First-principles data

Ga4Al2PSb2As3 (space group P1) was studied in r²SCAN, where its E_form equals -0.4 eV per atom.

Within PET-OMAD-S (machine-learned potential), K2PbSeTe (space group P2_1/m) is found to have an E_form of -0.8 eV per atom.

Within GGA-PBEsol, Au7Ag2 (space group P-31m) is found to have an E_form of 0.0 eV per atom.

Within HSE, NaHgPbSb (space group F-43m) is found to have an E_form of -0.2 eV per atom.

Cd2SnBr6 (space group C2/m) was studied in PET-MAD-S 1.6+D3(BJ) (machine-learned potential), where its E_form equals -1.1 eV per atom.

MnFe2Al3 (space group P4/mmm) was studied in PET-OMat-S (machine-learned potential), where its E_form equals -0.3 eV per atom.

HfAuN (space group Pmmn) was studied in GGA-PBEsol, where its E_form equals -1.1 eV per atom.

Within SCAN+rVV10, LaPdBi2 (space group P4/nmm) (remark: doubtful: it includes the strain energy of another functional's geometry) is found to have an E_form of -0.8 eV per atom.

Sn2PbCd2S5 (space group C2/m) was studied in GGA-PBEsol, where its E_form equals -0.5 eV per atom.

ordered Sn0.5Ge0.5Bi2Se4 (space group Cm) was studied in rev-vdW-DF2, where its E_form equals -0.4 eV per atom.

ordered Sn0.5Ge0.5O2 (space group Pmmm) was studied in r²SCAN, where its E_form equals -1.8 eV per atom.

MgLaCu2 (space group P63/mmc) was studied in HSE (remark: doubtful: it includes the strain energy of another functional's geometry), where its E_form equals -0.2 eV per atom.